- Ba6Au3In (#11), neutral Ba-site vacancy, Wyckoff 2e, x = 0.03, y = 0.25, z = 0.39, barium-rich growth conditions: r2SCAN E_f 1.20 eV
- LaIrSi-type BaPtAs, neutral Ba-site vacancy, Ba-rich: r²SCAN+rVV10 E_f 3.40 eV
- LaZnSbO (#129), neutral Sb-site vacancy, Sb-rich: r2SCAN E_f 1.47 eV
- stannite Cu2ZnGeS4 (I-42m), neutral Cu vacancy, Cu-rich: r2SCAN E_f 0.54 eV
- α-calcium, neutral monovacancy, Ca-rich: r2SCAN E_f 1.29 eV
- hcp titanium, neutral monovacancy, Ti-rich: r2SCAN E_f 2.32 eV [measured: Ti (P63/mmc): vacancy formation energy = 1.27 eV]
- double perovskite Sr2NiTeO6 (#12), neutral O-site vacancy, O-rich chemical potentials, position 4i, (x, y, z) = (0.26, 0, 0.2): r²SCAN+U E_f 3.63 eV
- Sr3In5 (#63), neutral Sr-site vacancy, Wyckoff position 4c at (0, 0.13, 0.25), Sr-rich limit: r2SCAN E_f 2.40 eV